DFT (r2SCAN) predicts that KHF2 (I4/mcm) (+1.5% uniaxial strain along [100], other dimensions held) has an average electron effective mass of 0.57 m_0.
PBE+D3(BJ) gives rhombohedral ordered Al₀.₅In₀.₅GaS₃ (R3) (strained +3.6% in shear between [0001] and [11̄00]) an average electron effective mass of 0.12 m_0.
DFT (PBEsol) predicts that hexagonal ordered Ge₀.₅Si₀.₅O₂ (P6̄m2) has an average electron effective mass of 0.52 m_0.
DFT (PBEsol) predicts that T1-phase sodium niobate (biaxial ε∥ = -4.5%, (001) plane) has an average electron effective mass of 0.43 m_0.